BaSrF4 in R-3m
functional: HSE06@PBE
calculated VBM–CBM gap: 8.57 eV